- orthorhombic Sr2CdSb2 [Cmc21], -0.5% uniaxial strain along [001]: PET-MAD-S 1.6 (machine-learned potential) lowest optical phonon at the zone centre (negative if imaginary) 50.16 cm⁻¹
- orthorhombic VW3CN3 [Amm2]: optPBE-vdW formation energy -0.49 eV/atom
- tetragonal HfSi3C4 [P-4m2]: PBEsol volume 11.6 Å³/atom
- tetragonal HfCu4Al3 [P4/mmm]: PET-OMat-S (machine-learned potential) elastic constant C44 73.48 GPa, Poisson's ratio (Hill average) 0.318, longitudinal speed of sound in a polycrystal 5.082 km/s, transverse speed of sound in a polycrystal 2.625 km/s, elastic Debye temperature 361.5 K
- orthorhombic TaWV2S8 [Pmm2], +0.8% biaxial strain in the (010) plane: HSE06+D3(BJ) volume 17.3 Å³/atom
- Mg2Hg4TeSe5 [Cm]: r²SCAN hole mass (harmonic mean over directions) 0.160 m_e, highest zone-centre vibration of the computed cell 287.0 cm⁻¹, energy of mixing from MgHg2Te3 and MgHg2Se3 in the Imm2 structure 14.29 meV/atom
- cubic MgPd2Cu [Fm-3m]: EAM (force field) volume 15.9 Å³/atom
- Ba2Sb2O5 [P21/c]: PBEsol (remark: without LO-TO splitting) highest zone-center phonon frequency 628 cm-1